First-principles data

Calculations on the pyrite-type SnO$_2$(0 0 1) surface [Pa$\bar{3}$, #205] (10.2-Å-thick slab) with GGA-PBEsol yield a surface formation energy of 1.6 J m⁻².
With DFT-LDA, we obtain for the (110) surface of rock-salt BaS [Fm-3m] (17.8 Å film) a surface formation energy of 0.8 J m⁻².
With r²SCAN, we obtain for the ordered W$_{0.5}$Mo$_{0.5}$(0 0 1) surface [Imma, #74] (17.8-Å-thick slab) a surface formation energy of 3.2 J m⁻².
Calculations on the SnCuMn$_2$(1 0 0) surface [Ama2, #40] (6.4-Å-thick slab) with GGA-PBEsol yield a surface formation energy of 1.5 J m⁻².
With SevenNet-0 (machine-learned potential), we obtain for the (100) surface of MnP-type NiSi [Pnma] (10.4 Å film) a surface formation energy of 1.7 J m⁻².
Calculations on the NiCo$_2$Ti$_3$Si$_3$(1 1 0) surface [Amm2, #38] (3.5-Å-thick slab) with GGA-PBE (remark: doubtful: it includes the strain energy of another functional's geometry) yield a surface formation energy of 2.3 J m⁻².
With r²SCAN, we obtain for the ordered Ga$_{0.5}$Al$_{0.5}$As$_{0.5}$Sb$_{0.5}$(11$\bar{2}$0) surface [P3m1, #156] (8.3-Å-thick slab) (remark: doubtful: it includes the strain energy of another functional's geometry) a surface formation energy of 0.6 J m⁻².
With GGA-PBE, we obtain for the NiTiSi(1 1 0) surface [F$\bar{4}$3m, #216] (5.9-Å-thick slab) a surface formation energy of 2.3 J m⁻².
Calculations on the MnSeO$_3$(1 0 0) surface [Pnma, #62] (12.0-Å-thick slab) with MS2 (remark: not the ground state; doubtful: it includes the strain energy of another functional's geometry) yield a surface formation energy of 0.5 J m⁻².
Calculations on the NbYO$_4$(0 1 0) surface [Imm2, #44] (13.2-Å-thick slab) with r²SCAN yield a surface formation energy of 0.8 J m⁻².
Calculations on the ordered Cd$_{0.5}$Hg$_{0.5}$Se(11$\bar{2}$0) surface [P3m1, #156] (8.7-Å-thick slab) with GGA-PBE (remark: doubtful: it includes the strain energy of another functional's geometry) yield a surface formation energy of 0.2 J m⁻².
Calculations on the NiPdGe$_2$(0 1 0) surface [Pmc2$_1$, #26] (6.0-Å-thick slab) with GGA-PBEsol yield a surface formation energy of 1.7 J m⁻².